1. the reaction Ir(acac)3* → Ir(acac)2* + acac* on Ir(111) precovered with 11.2 Al per nm², 1.61 nm² cell, acac: acetylacetonate: harmonic transition-state theory on RPBE//rev-vdW-DF2 (remark: the surface itself rearranges; the layer rearranges into a higher form than its reference, and a lower one may exist; the search may have missed a lower arrangement of the layer; DFT didn't follow the whole path; may be too fast, as any rise to the separated fragments isn't counted; the reactant is unbound in this method, so this means little) log10 of the forward rate constant in s⁻¹ (200 °C) 9.9, log10 of the forward rate constant in s⁻¹ (300 °C) 10.5, log10 of the forward rate constant in s⁻¹ (400 °C) 10.9
2. the reaction (CH3)2NNH2* → N(CH3)2* + NH2* on Mo(110) precovered with 10.7 F per nm², 1.12 nm² cell: harmonic transition-state theory on rev-vdW-DF2 (remark: this method missed its lab check on clean surfaces' barriers; the layer rearranges into a higher form than its reference, and a lower one may exist; the layer has a lower arrangement that the search missed; may be too fast, as any rise to the separated fragments isn't counted) log10 of the forward rate constant in s⁻¹ (200 °C) 8.5, log10 of the forward rate constant in s⁻¹ (300 °C) 9.4, log10 of the forward rate constant in s⁻¹ (400 °C) 10.1
3. reaction Rh(C2H4)2(acac)* → Rh(C2H4)2* + acac* on Rh(211) precovered with 7.3 CO per nm², 1.78 nm² cell, acac: acetylacetonate: harmonic transition-state theory on rev-vdW-DF2 (remark: this method missed its lab check on clean surfaces' barriers; the barrier may be far too high, as the path may not begin at the reactant's lowest pose; a lower path may have been missed; may be too fast, as any rise to the separated fragments isn't counted) log10 of the forward rate constant in s⁻¹ (200 °C) 5.6, log10 of the forward rate constant in s⁻¹ (300 °C) 6.9, log10 of the forward rate constant in s⁻¹ (400 °C) 7.8, log10 of the reaction probability per collision from the gas (300 °C, if the layer doesn't block it) 0.0
4. HCOOH* → COOH* + H* on Ru(0001) at an hfac precoverage of 1.3 nm⁻², 1.59 nm² cell, hfac: hexafluoroacetylacetonate: harmonic transition-state theory on rev-vdW-DF2 (remark: this method missed its lab check on clean surfaces' barriers; an adsorbed state may be short-lived) log10 of the forward rate constant in s⁻¹ (200 °C) 9.5, log10 of the forward rate constant in s⁻¹ (300 °C) 10.0, log10 of the forward rate constant in s⁻¹ (400 °C) 10.4
5. reaction Al(acac)(CH3)* → Al(acac)* + CH3* on Al-terminated Ni2Al3(10-11), acac: acetylacetonate: harmonic transition-state theory on rev-vdW-DF2 (remark: this method missed its lab check on barriers; only an estimate, as no saddle converged) log10 of the forward rate constant in s⁻¹ (200 °C) 2.8, log10 of the forward rate constant in s⁻¹ (300 °C) 4.5, log10 of the forward rate constant in s⁻¹ (400 °C) 5.7, log10 of the backward rate constant in s⁻¹ (300 °C, per site at unit coverages) 7.2
6. reaction Mo((CH3)3CN)2(N(CH3)2)2* → Mo(CH3C(CH2)(CH3)N)((CH3)3CN)(N(CH3)2)2* + H* on Si-terminated tetragonal MoSi2(112) precovered with 4.8 H per nm², 1.65 nm² cell: harmonic transition-state theory on optB88-vdW//rev-vdW-DF2 (remark: the same calculation in rev-vdW-DF2 missed its lab check on clean surfaces' barriers; may be too fast, as any rise to the separated fragments isn't counted) log10 of the forward rate constant in s⁻¹ (200 °C) -5.7, log10 of the forward rate constant in s⁻¹ (300 °C) -2.5, log10 of the forward rate constant in s⁻¹ (400 °C) -0.2, log10 of the reaction probability per collision from the gas (300 °C, if the layer doesn't block it) -1.1
7. dissociation of adsorbed CH3CHO into adsorbed CH3CO and H on Pt(111): harmonic transition-state theory on r²SCAN+rVV10//rev-vdW-DF2 (remark: the same calculation in rev-vdW-DF2 missed its lab check on barriers) log10 of the forward rate constant in s⁻¹ (200 °C) 11.9, log10 of the forward rate constant in s⁻¹ (300 °C) 12.1, log10 of the forward rate constant in s⁻¹ (400 °C) 12.2, log10 of the backward rate constant in s⁻¹ (300 °C, per site at unit coverages) 1.7, log10 of the reaction probability per collision from the gas (300 °C) 0.0
8. *CH3CH(CH3)CH3 → *CH3CH(CH2)CH3 + *H on NiAl(100) (Al-terminated): harmonic transition-state theory on optB88-vdW//rev-vdW-DF2 (remark: the same calculation in rev-vdW-DF2 missed its lab check on barriers) log10 of the forward rate constant in s⁻¹ (200 °C) 2.3, log10 of the forward rate constant in s⁻¹ (300 °C) 4.0, log10 of the forward rate constant in s⁻¹ (400 °C) 5.2, log10 of the backward rate constant in s⁻¹ (300 °C, per site at unit coverages) -1.6, log10 of the reaction probability per collision from the gas (300 °C) -7.4
9. reaction CH2OH* → HCHO* + H* on Al-terminated D023-ZrAl3(110): harmonic transition-state theory on optB88-vdW//rev-vdW-DF2 (remark: the same calculation in rev-vdW-DF2 missed its lab check on barriers) log10 of the forward rate constant in s⁻¹ (200 °C) 5.5, log10 of the forward rate constant in s⁻¹ (300 °C) 6.7, log10 of the forward rate constant in s⁻¹ (400 °C) 7.6, log10 of the backward rate constant in s⁻¹ (300 °C, per site at unit coverages) 1.6